DFT results

* amorphous SiO2 surface with an OH density of 4.1 nm⁻², reaction EtSH → SEt* + H* (by S-H scission, opening one of the surface's Si-O bonds; EtSH = ethanethiol), 1.45 nm² surface unit cell: r2SCAN+rVV10 (remark: one patch of a glass that a learned potential made; the slab has a lower form) final-state (FS) bond length of the new H–O bond 0.97 Å, final-state (FS) bond length of the new S–Si bond 2.12 Å